First-principles data

Within PBE, rock-salt ZrC (space group Fm-3m) is found to have a DOS within ~0.2 eV of EF of 0.151 states/eV per atom, a mean Fermi velocity ⟨vF⟩ of 5.644 10⁵ m/s, a Voigt–Reuss–Hill shear modulus of 164.4 GPa, a Young's modulus E in the Hill approximation of 395.7 GPa, an elastic stiffness coefficient c11 of 463.6 GPa and an elastic stiffness coefficient c12 of 102.3 GPa. When it is measured, the shear modulus is 170 GPa (single crystal), the Young's modulus is 395 GPa (298 K), the C11 is 472 GPa (cubic, single crystal, 298 K) and the C12 is 98.7 GPa (rock salt, single crystal). IrTiO4 (space group Cmmm) (+0.5% uniaxial strain parallel to [001]) was studied in LDA (VWN), where its DOS within ~0.2 eV of EF equals 0.368 states/eV per atom. HfBaH6 (space group R-3m) (under 6 GPa pressure) was studied in optB88-vdW, where its DOS within ~0.2 eV of EF equals 0.082 states/eV per atom. Hg2TeS (space group Ima2) was studied in PBEsol, where its DOS within ~0.2 eV of EF equals 0.390 states/eV per atom. PtTe2 (space group P-3m1) was studied in r²SCAN+rVV10, where its DOS within ~0.2 eV of EF equals 0.383 states/eV per atom and its mean Fermi velocity ⟨vF⟩ equals 5.438 10⁵ m/s. Within r2SCAN, VO2(R) is found to have a DOS within ~0.2 eV of EF of 0.460 states/eV per atom, a spin polarization around the Fermi energy of 100 % and a highest spin moment of any atom of 1.127 μ_B. SnCdS3 (space group R32) was studied in PBEsol (remark: doubtful: the k-mesh, or the interpolation on it, may be too coarse), where its DOS within ~0.2 eV of EF equals 0.017 states/eV per atom. Within PBE, AlAgCoTi (space group P4mm) (-2.4% (001) biaxial strain) is found to have a DOS within ~0.2 eV of EF of 0.902 states/eV per atom, an E_strained − E_unstrained of 5.925 meV atom⁻¹ and a mean in-plane normal stress in the tension-positive convention of -3.030 GPa. Within PW91, MnSc2S4Cl2 (space group I4/mmm) is found to have a DOS within ~0.2 eV of EF of 0.547 states/eV per atom and a highest spin moment of any atom of 3.258 μ_B. Ni2Pd (space group Immm) was studied in LAK, where its DOS within ~0.2 eV of EF equals 1.165 states/eV per atom, its mean Fermi velocity ⟨vF⟩ equals 2.930 10⁵ m/s, its spin polarization around the Fermi energy equals -79.35 % and its highest spin moment of any atom equals 0.958 μ_B. Within PW91, NiPd3Co2Fe2 (space group P2/m) (-0.8% (001) biaxial strain) is found to have a DOS within ~0.2 eV of EF of 0.878 states/eV per atom, a spin polarization around the Fermi energy of -69.76 %, a highest spin moment of any atom of 3.048 μ_B, an E_strained − E_unstrained of 1.722 meV atom⁻¹ and a mean in-plane normal stress in the tension-positive convention of -2.933 GPa. Within PBE, VNaO2S (space group P4/mmm) (cell parameters taken from NaTaO2S) (remark: doubtful) is found to have a DOS within ~0.2 eV of EF of 0.169 states/eV per atom. orthorhombic NiGe ((010) biaxial strain, ε∥ = +2%, ε⊥ = 0) was studied in rev-vdW-DF2, where its DOS within ~0.2 eV of EF equals 0.353 states/eV per atom. Within PBE, SnHfS4 (space group P-4m2) (remark: doubtful) is found to have a DOS within ~0.2 eV of EF of 0.101 states/eV per atom. Within r2SCAN, PbCdSe2 (space group P-6m2) (on the lattice of PbZnSe2) is found to have a DOS within ~0.2 eV of EF of 0.386 states/eV per atom. Within PBE, Cu3W4 (space group Fmm2) is found to have a DOS within ~0.2 eV of EF of 0.660 states/eV per atom. AlLaGe (space group I41md) was studied in SCAN (remark: doubtful), where its DOS within ~0.2 eV of EF equals 0.198 states/eV per atom. Ag2CoAl (space group P4/mmm) (at 6 GPa) was studied in rev-vdW-DF2 (remark: doubtful), where its DOS within ~0.2 eV of EF equals 0.578 states/eV per atom. Within PBEsol, TiWO4 (space group Cmmm) (+3% [001] uniaxial strain, lateral dimensions fixed) is found to have a DOS within ~0.2 eV of EF of 0.654 states/eV per atom, an E_strained − E_unstrained of 11.19 meV atom⁻¹ and a σ_uniaxial (tensile > 0) of 11.20 GPa. Within LDA, Co2BeGa (space group Fm-3m) (on the lattice of Co2MnGa) (remark: doubtful) is found to have a DOS within ~0.2 eV of EF of 0.595 states/eV per atom. Within SCAN, Ni2IrSi6 (space group P-3m1) is found to have a DOS within ~0.2 eV of EF of 0.234 states/eV per atom. L12 PtNi3 (space group Pm-3m) was studied in PW91, where its DOS within ~0.2 eV of EF equals 1.616 states/eV per atom, its mean Fermi velocity ⟨vF⟩ equals 2.559 10⁵ m/s, its spin polarization around the Fermi energy equals -59.45 % and its highest spin moment of any atom equals 0.672 μ_B. Within LDA (VWN), ReWSe2Te2 (space group P3m1) is found to have a DOS within ~0.2 eV of EF of 0.593 states/eV per atom. Bi2GaTl (space group P4/mmm) (cell parameters taken from TlInBi2) was studied in PBEsol, where its DOS within ~0.2 eV of EF equals 0.545 states/eV per atom.